DFT results

harmonic transition-state theory on r²SCAN+rVV10//rev-vdW-DF2 gives the reaction of adsorbed Zn(C2H5)2 with adsorbed MoO2F2 to form adsorbed Zn(C2H5)2F and MoO2F on Mo(110) (remark: the same calculation in rev-vdW-DF2 missed its lab check on barriers; a bond is so stretched that an adsorbate may be little more than its pieces; a lower path, on which other bonds change too, may exist; only an estimate, as no saddle converged) a log10 of the backward rate constant in s⁻¹ (300 °C, per site at unit coverages) of 5.7.

harmonic transition-state theory on r²SCAN+rVV10//rev-vdW-DF2 predicts that the decomposition of surface-bound RuO3 to surface-bound RuO2 and O on Ru(0001) with 3.9 coadsorbed C atoms per nm² (1.02 nm² cell) (remark: the same calculation in rev-vdW-DF2 missed its lab check on clean surfaces' barriers; the layer rearranges into a higher form than its reference, and a lower one may exist; the search may have missed a lower arrangement of the layer) has a log10 of the backward rate constant in s⁻¹ (300 °C, per site at unit coverages) of 5.8.

harmonic transition-state theory on RPBE//rev-vdW-DF2 predicts that splitting of chemisorbed SiBr3I into adsorbed SiBr2I and a bromine adatom on Si-terminated MoSi2(112) with the tetragonal structure has a log10 of the backward rate constant in s⁻¹ (300 °C, per site at unit coverages) of 0.2 and a log10 of the reaction probability per collision from the gas (300 °C) of -5.9.